Calculated properties

cubic Y₄Sb₃ in No. 220
functional: DFT-PBE
net magnetic moment: 0.00 μB/atom